With LDA, we obtain for a (010)-oriented beta-ZrSi surface (4.9 Å thick layer) a density of states within about 0.2 eV of the Fermi level of 0.500 states/eV per atom. Calculations on intermetallic Hg2In in I4/mmm, tetragonal with PBEsol yield a density of states within about 0.2 eV of the Fermi level of 0.346 states/eV per atom and a mean Fermi velocity of 13.05 10⁵ m/s. Calculations on a (11-20)-oriented Ge4SiC3 surface in P3m1, trigonal (6.7 Å thick layer) with PBE yield a density of states within about 0.2 eV of the Fermi level of 0.235 states/eV per atom. With PBEsol, we obtain for a (110)-oriented intermetallic ZnPb surface in Pm-3m, cubic (15.5 Å thick layer) a density of states within about 0.2 eV of the Fermi level of 0.498 states/eV per atom. Calculations on a 2D sheet of GaSbTe3 in R3m, rhombohedral (N = 3 layers) with PBE+D3(BJ) (remark: doubtful) yield a density of states within about 0.2 eV of the Fermi level of 0.329 states/eV per atom. Calculations on a (10-10)-oriented surface of manganese nickel telluride MnNiTe2 in P-3m1, trigonal (14.1 Å thick layer) with PBE yield a density of states within about 0.2 eV of the Fermi level of 0.551 states/eV per atom, a spin polarisation near the Fermi level of 17.42 % and a largest spin moment on one atom of 3.816 μB. With LDA, we obtain for a (100)-oriented surface of titanium nickel germanide TiNiGe2 in Pmn21, orthorhombic (3.9 Å thick layer) a density of states within about 0.2 eV of the Fermi level of 0.651 states/eV per atom. Calculations on a (11-20)-oriented intermetallic FeRh2Ni surface in P-6m2, hexagonal (3.9 Å thick layer) with PBEsol (remark: doubtful) yield a density of states within about 0.2 eV of the Fermi level of 2.355 states/eV per atom. Calculations on the (111) surface of L12 Ni3Mn in Pm-3m (8.1 Å film) with revPBE yield a density of states within about 0.2 eV of the Fermi level of 1.164 states/eV per atom, a spin polarisation near the Fermi level of -11.01 % and a largest spin moment on one atom of 3.439 μB. With PBEsol, we obtain for a (001)-cut slab of calcium silicide CaSi (≈8 Å thick, Ca → La substitution at the outermost Ca sites) a density of states within about 0.2 eV of the Fermi level of 0.464 states/eV per atom. Calculations on intermetallic IrAl3 in R-3m, rhombohedral with r2SCAN yield a density of states within about 0.2 eV of the Fermi level of 0.371 states/eV per atom. Calculations on the (11-20) surface of BaSi2 in P6/mmm (10.2 Å film) with optB88-vdW yield a density of states within about 0.2 eV of the Fermi level of 0.317 states/eV per atom. With LDA, we obtain for a (001)-oriented Cu2Sb-type MnAlGe surface in P4/nmm, tetragonal (17.5 Å thick layer) a density of states within about 0.2 eV of the Fermi level of 0.681 states/eV per atom, a spin polarisation near the Fermi level of -40.19 % and a largest spin moment on one atom of 1.869 μB. With PBE, we obtain for a (111)-cut slab of intermetallic Fe3Ni (roughly 8 angstroms thick) a density of states within about 0.2 eV of the Fermi level of 1.146 states/eV per atom, a spin polarisation near the Fermi level of -53.72 % and a largest spin moment on one atom of 2.691 μB. Calculations on a (11-20)-oriented Al4C2Si surface in R-3m, rhombohedral (5.3 Å thick layer) with r2SCAN yield a density of states within about 0.2 eV of the Fermi level of 0.069 states/eV per atom. Calculations on a (311) film of Rh (about 11 Å thick, with Co for the outermost Rh) with r2SCAN (remark: doubtful) yield a density of states within about 0.2 eV of the Fermi level of 1.242 states/eV per atom. Calculations on a (010)-oriented intermetallic Ta2W2Mo surface in Fmm2, orthorhombic (4.6 Å thick layer) with PBEsol (remark: doubtful) yield a density of states within about 0.2 eV of the Fermi level of 1.250 states/eV per atom. Calculations on a (100)-oriented surface of lithium silver fluoride Li2AgF6 in P42/mnm, tetragonal (4.7 Å thick layer) with PBEsol yield a density of states within about 0.2 eV of the Fermi level of 0.625 states/eV per atom. Calculations on a (11-20)-oriented Ti2VCN2 surface in P3m1, trigonal (7.4 Å thick layer) with r2SCAN yield a density of states within about 0.2 eV of the Fermi level of 0.461 states/eV per atom. With PBE, we obtain for HfTiMo2C4 in C2/m a density of states within about 0.2 eV of the Fermi level of 0.338 states/eV per atom, a shear modulus (Hill average) of 187.6 GPa, a Young's modulus (Hill average) of 460.5 GPa, a Poisson's ratio (Hill average) of 0.228, a longitudinal speed of sound in a polycrystal of 7.713 km/s and a transverse speed of sound in a polycrystal of 4.581 km/s. With PBEsol, we obtain for the (100) surface of Nb2Mo3 in C2/m (19.4 Å film) a density of states within about 0.2 eV of the Fermi level of 0.630 states/eV per atom. With PBE, we obtain for a (001)-oriented orthorhombic NiGe surface (8.8 Å thick layer) a density of states within about 0.2 eV of the Fermi level of 0.504 states/eV per atom. Calculations on a (100)-oriented intermetallic AgCuAl2 surface in Imm2, orthorhombic (5.8 Å thick layer) with r2SCAN yield a density of states within about 0.2 eV of the Fermi level of 0.272 states/eV per atom. Calculations on a (001)-cut slab of intermetallic CoAl5 (~13 Å thick ({111} of the parent cubic lattice), outermost Al replaced by Ga) with PW91 yield a density of states within about 0.2 eV of the Fermi level of 0.472 states/eV per atom. Calculations on a (001) film of Si (about 10 Å thick, with Ge for the outermost Si) with optB88-vdW (remark: doubtful) yield a density of states within about 0.2 eV of the Fermi level of 0.390 states/eV per atom. With r2SCAN, we obtain for the (11-20) surface of Al2Cu in P-3m1 (7.1 Å film) (remark: doubtful) a density of states within about 0.2 eV of the Fermi level of 0.465 states/eV per atom. With PBEsol, we obtain for RuCoNiAl in F-43m a density of states within about 0.2 eV of the Fermi level of 1.018 states/eV per atom, a mean Fermi velocity of 1.920 10⁵ m/s, a spin polarisation near the Fermi level of 18.45 %, a shear modulus (Hill average) of 73.70 GPa, a Young's modulus (Hill average) of 198.6 GPa and an elastic constant C11 of 246.2 GPa. Calculations on rock salt TaC with PBE yield a density of states within about 0.2 eV of the Fermi level of 0.308 states/eV per atom and a mean Fermi velocity of 9.843 10⁵ m/s. Calculations on a (010)-oriented intermetallic Ru3Al surface in Immm, orthorhombic (8.6 Å thick layer) with optB88-vdW yield a density of states within about 0.2 eV of the Fermi level of 1.078 states/eV per atom. Calculations on the (10-10) surface of dhcp Al in P63/mmc (9.9 Å film) with PBE+D3(BJ) (remark: doubtful) yield a density of states within about 0.2 eV of the Fermi level of 0.499 states/eV per atom. Calculations on CsCl-type YCu with WC yield a density of states within about 0.2 eV of the Fermi level of 0.597 states/eV per atom and a mean Fermi velocity of 5.729 10⁵ m/s. With PBE, we obtain for a (010)-oriented surface of iron boride FeB4 in Pnnm, orthorhombic (7.9 Å thick layer) (remark: doubtful) a density of states within about 0.2 eV of the Fermi level of 0.369 states/eV per atom.